Calculated properties

According to r²SCAN, tungsten at the gallium position in GaN (in the q = +3 charge state) (remark: such values missed their lab check) has a nitrogen 1s initial-state chemical shift in binding energy, referenced to the perfect lattice and averaged over the 3 atoms in the lower-valued of 2 distinct sets lying 1.9 Å from the centre of the defect of 2.26 eV, an initial-state chemical shift of the nitrogen 1s binding energy, referenced to the perfect lattice, for the atom with the higher value of 2 distinct kinds lying 1.9 Å from the centre of the defect of 2.35 eV and a N 1s EB(defective) − EB(pristine) in the initial-state picture for an atom 3.2 Å from the defect centre of 1.27 eV.
At the RPBE//rev-vdW-DF2 level, Al(CH3)3* + MoCl4* → Al(CH3)3Cl* + MoCl3* on Mo(110) (remark: this method puts whole depositions too far uphill; a pose with a barely broken bond is lower) shows a reaction energy with each species adsorbed separately of 0.72 eV.